First-principles data

formula & symmetry & system & functional & result \\
\hline
Sc$_{2}$InGaN$_{4}$ (110) surface & P4/mmm & 11.2 Å film & DFT-LDA & WF 4.39 eV \\
IrNiGeSi & Pmn2$_{1}$ & - & DFT (PBE) & average volume per atom 14.3 Å³ per atom \\
CsRb$_{3}$PbCl$_{6}$ & R-3c & - & PET-MAD-S 1.6+D3(BJ) (machine-learned potential) & compression modulus 17 GPa \\
RuRh (001) surface & C2/m & 18.5 Å film & DFT (PBE) & WF 4.59 eV \\